Q: What does r2SCAN+rVV10 give for Sc2CCl2 (space group R-3m)?
A: The E_form is -1.9 eV/atom.

Task: estimate the r2SCAN+rVV10 result for LaCN2 (space group R-3m, #166).
Answer: theoretical density 4.57 g/cm3, energy above the convex hull of competing phases 257 meV atom⁻¹, crystal binding energy relative to isolated atoms 6.18 eV/atom and N(E_F) 0.46 per eV per atom

Task: estimate the r2SCAN result for KLaRu2O6 (space group Imm2, #44).
Answer: atomic volume 12 A^3/atom

Task: estimate the r2SCAN result for MnGaSi (space group P4/nmm, #129).
Answer: max. atomic moment 2.39 Bohr magnetons, saturation magnetic polarisation J_s 0.62 T, absolute DOS spin polarization at E_F 35 % and ferromagnetic stabilization energy relative to the lowest competing magnetic order 34 meV per magnetic atom